First-principles data

Within r2SCAN+U shifted to the HSE06 gap, the barium iron fluoride Ba3FeF9 (Pnma, #62) is found to have a long-wavelength refractive index of 1.54, an ion-clamped dielectric constant of 2.36, a refractive index n (λ = 589 nm) of 1.55, a zero-frequency electronic birefringence Δn(0) of 0.013, a birefringence Δn at 589 nm of 0.014 and a ν_d of 71.